Formula  System  Theory  Remark  Segregation energy relative to a substitutional site in bulk Ag (negative = favorable segregation) [eV]
S segregant at the Σ11 (113)[11̄0] STGB in fcc Ag  solute on the Ag site 2.5 Å away from the interface plane, boundary area of 0.70 nm² per solute atom  r²SCAN  this method missed its lab check  0.06